Compound, Space group, System, Functional, Remark, Result
the gas-phase ligand exchange SiH2Cl2 + AlH3 → SiH3Cl + AlH2Cl, -, -, ωB97X-D3(BJ), -, "entropy of activation at 298 K with respect to the free reactants (singlet channel, 1 bar standard state) -144.6 J/(mol K); change in zero-point energy on going from the free reactants to the singlet transition state 11.4 kJ mol⁻¹"
"In-Ga-Zn oxide (amorphous, 1:1:2 metal atomic ratio)", -, "Zn atom (bonded to 4 O; 3.63 Å from the defect) at an O vacancy holding two H (charge 0; as two H on metals; the missing O was bonded to 3 In and 1 Zn; nearest metals In at 2.1 Å, Zn at 2.3 Å, In at 2.5 Å, In at 2.6 Å and Zn at 3.4 Å)", HSE06 on r2SCAN geometries, such values missed their lab check; a learned potential made the glass; includes a lasting rearrangement of the glass, QCC C_Q for Zn-67 -24.8 MHz
surface-chlorinated monoclinic HfO2(-111) (Cl coverage: 9.2 atoms/nm²), -, "ligand transfer Cl* + HCOOH → HCOO* + HCl, which hands HCOO to a top Hf atom (originally bonded to 4 O and 3 Cl), surface area of 1.31 nm² per cell", HSE06-D3(BJ)//r2SCAN+rVV10, r2SCAN+rVV10 missed its lab check on barriers; a lower path may exist; includes a rearrangement after desorption; includes the strain of a crowded layer, "E_a,overall (largest rise from any state to a later one, incl. desorption) 1.23 eV"
"SiOCH, modeled as methylated amorphous SiO2 with 2.8 Si-CH3 and 1.4 OH per nm²", -, "p-toluidine adsorbed, 1.45 nm² supercell, gas pressure 10 Pa", transition-state theory on optB88-vdW//r2SCAN+rVV10, not checked against measurements; one patch of a glass that a learned potential made; the slab may have a lower form, "log10 θ_eq of the intact molecule at 250 °C, neglecting reactions -2.8"
"In-Ga-Zn oxide (amorphous, 1:1:4 metal atomic ratio)", -, "In atom (bonded to 6 O at 2.12 to 2.57 Å), pristine, quenched model 4", r2SCAN with semicore states, "such values missed their lab check, which had only other elements; a learned potential made the glass", ¹¹⁵In C_Q 262 MHz
rhodium (Rh), Fm-3m, "shear plane (110), shear direction [001], remaining stresses zero", r²SCAN, -, small-strain shear modulus 198 GPa
Si2 on the (110) surface of molybdenum, -, -, r2SCAN+rVV10//rev-vdW-DF2, the same calculation in rev-vdW-DF2 missed its lab check, formation energy relative to SiH4(g) and H2(g) -2.48 eV
δ-ZnCl2(100), -, "reaction Zn* + TMEDA(g) → Zn(TMEDA)* (TMEDA = tetramethylethylenediamine) at a top Zn atom (originally bonded to 4 Cl), 1.82 nm² cell", r2SCAN+rVV10, not checked against measurements, energy change on ligand uptake -1.10 eV
BPSG with an atomic ratio B:P:Si = 3:2:14 (modeled as Si28B6P4O75), -, "reaction B-O + HCl → B-Cl + H-O of one molecule with one B-O bond, one representative bond, r = 1.35 Å, attacked atom B (neighbors O ×3), leaving atom O (neighbors B ×1, Si ×1, bond angle 142°)", transition-state theory on r2SCAN+rVV10, not checked against measurements; the glass is a bond-switching model; the highest of 2 saddles; no tunnelling or back reaction, log10(A/s⁻¹) at 900 °C (ZPE term included in A) 11.8
amorphous In-Ga-Zn oxide (In:Ga:Zn = 2:1:2), -, "O atom (bonded to 3 In and 1 Ga; 2.82 Å from the defect) at interstitial H (charge -1; as H on metal; nearest metals Zn at 1.8 Å, In at 1.8 Å, Zn at 3.0 Å, Ga at 3.0 Å and In at 3.0 Å)", LAK on r2SCAN geometries, such values missed their lab check; a learned potential made the glass; usually not the lowest form at this charge; includes a lasting rearrangement of the glass, ¹⁷O C_Q -2.47 MHz
Ti-alloyed polar Pca2₁ ZrO2 with Ti on 6.25% of cation sites, -, "(111) film, +2% biaxial strain, one Zr30Ti2O64 SQS", r2SCAN+rVV10, -, average Born effective charge of Ti 5.34 e; average Born effective charge of Zr 5.40 e; average Born effective charge of O -2.70 e
cubic zinc-blende GaN with 25% of the cations substituted by B, -, "σ = 0, single SQS configuration, Ga36B12N48", PBEsol, the same calculation in HSE06 missed its lab check, calculated band-gap energy (counting any defect levels) 2.43 eV